With LDA, we obtain for TaPt8 (space group I4/mmm, no. 139) a theoretical band gap of 0.0 eV.
With LDA, we obtain for HfRu2Ti (space group P4/mmm, no. 123) an electronic DOS in a window of about ±0.2 eV centered on the Fermi energy of 0.257 states/eV per atom.
Calculations on TaZn (space group P4/mmm, no. 123) with WC yield an average volume per atom of 15 Å³/atom.
Calculations on MnInGaTe4 (space group I-4, no. 82) (cell parameters taken from MgInGaTe4) with PBEsol yield a lowest zone-center optical phonon frequency (negative if imaginary) of 48.68 cm⁻¹.